crystal & symmetry & system & theory & result \\
\hline
B4 MgO & - & N at the O position, 6.25% N & HSE & calculated occupied-unoccupied gap 2.609 eV; total spin moment m$_{s}$ of the cell 1 Bohr magnetons; largest local magnetic moment (spin contribution) 0.538 Bohr magnetons \\
In$_{3}$Al$_{3}$P$_{2}$Sb$_{4}$ & P3m1, no. 156 & neutral Al-on-In antisite (site 1 of 3), 36-atom cell & LDA & calculated occupied-unoccupied gap 0.000 eV \\